WPd₆Pt in Amm2 / DFT-r2SCAN / plasma frequency 3.07 eV / root-mean-square Fermi velocity 2.83 ×10⁵ m/s / ρ·λ 17.4 ×10⁻¹⁶ Ω m² / lowest plasma frequency ω_p 2.42 eV / highest plasma frequency ω_p in any direction 3.70 eV / figure of merit ρλ along the optimal transport axis 12.5 ×10⁻¹⁶ Ω m²
C₅H₄CuNS in C2/c / r2SCAN+rVV10 / energy above the convex hull 215 meV per atom / cohesive energy E_c 4.98 eV/atom / ρ 2.10 g/cm^3